Simulation summary

When a Hᵢ center in trigonal MgZn₂Te₂Se (space group No. 156) is calculated with r²SCAN+rVV10, against HSE06's band edges, the defect's donor level, below the conduction-band bottom is 1.60 eV, the defect's acceptor level, above the valence-band top is 0.71 eV, the defect's deepest level, from the nearer band edge is 0.71 eV and the formation energy of interstitial H⁺ at the valence-band top is 1.30 eV. When a Naᵢ center in tetragonal MgGa₂SnN₄ (magnesium gallium tin nitride) (space group No. 121) is calculated with a hydrogen-like model (on r²SCAN's band mass) (remark: a hydrogen-like estimate), the defect's donor level, below the conduction-band bottom is 0.02 eV and the defect's deepest level, from the nearer band edge is 0.02 eV. When interstitial H in MgTi3V2Si2O16 (space group C2/m) is calculated with r²SCAN, against HSE06's band edges, the defect's donor level, below the conduction-band bottom is 0.90 eV, the defect's deepest level, from the nearer band edge is 0.90 eV and the formation energy of interstitial H⁺ at the valence-band top, from H2 gas is -2.33 eV. When a Hᵢ center in hexagonal beryllium polonide (space group No. 186) is calculated with r²SCAN, against HSE06's band edges, the defect's donor level, below the conduction-band bottom is 2.10 eV, the defect's acceptor level, above the valence-band top is 0.28 eV, the defect's deepest level, from the nearer band edge is 0.28 eV and the formation energy of interstitial H⁺ at the valence-band top is 1.75 eV. When interstitial Ni in Sb2O3 (space group P21/c) is calculated with r²SCAN, against HSE06's band edges, the defect's donor level, below the conduction-band bottom is 1.51 eV, the defect's acceptor level, above the valence-band top is 2.86 eV and the defect's deepest level, from the nearer band edge is 1.51 eV. When interstitial K in YAlO3 (space group Pnma) is calculated with r²SCAN, against HSE06's band edges, the defect's donor level, below the conduction-band bottom is 2.21 eV and the defect's deepest level, from the nearer band edge is 2.21 eV. When a Hᵢ center in rhombohedral NaGeB₃ (space group No. 166) is calculated with r²SCAN+rVV10, against HSE06's band edges, the defect's donor level, below the conduction-band bottom is 1.55 eV, the defect's acceptor level, above the valence-band top is 1.79 eV, the defect's deepest level, from the nearer band edge is 1.55 eV and the formation energy of interstitial H⁺ at the valence-band top is 0.78 eV.